Calculated properties

[HSE06] monoclinic HfO₂, vanadium-on-Hf substitution, net spin 1 μB at charge 0 and 2 μB at charge -1 (remark: the host also self-traps holes; such values missed their lab check): emission bandwidth at 0 K for hole capture by a center of charge -1 = 0.52 eV